First-principles data

Q: What does optB88-vdW give for NbAuAl2 (P4/mmm, tetragonal) (ε_biax = -2% in the (100) plane)?
A: The volume per atom is 16 Å³ per atom.

Q: What does GGA-PBEsol give for CoFe7 (Fm-3m, cubic) (remark: doubtful)?
A: The volume per atom is 10 Å³ per atom.

Task: estimate the r²SCAN result for Ra2LaMoO6 (Fm-3m, cubic) (ε_biax = -0.5% in the (001) plane).
Answer: volume per atom 16 Å³ per atom

Q: What does AM05 give for WRhPt (Imm2)?
A: The volume per atom is 14 Å³ per atom.

Task: estimate the BEEF-vdW result for TiPtSSe3 (Pm, monoclinic) (ε_biax = -0.75% in the (100) plane).
Answer: volume per atom 23 Å³ per atom

Task: estimate the PET-OMAD-S (machine-learned potential) result for RhNiAl2 (Fm-3m, cubic).
Answer: volume per atom 13 Å³ per atom

Task: estimate the PET-OMAD-S (machine-learned potential) result for Ba2SrWO6 (R-3, rhombohedral).
Answer: volume per atom 16 Å³ per atom

Q: What does mBEEF give for SrYIr4 (F-43m, cubic)?
A: The volume per atom is 18 Å³ per atom.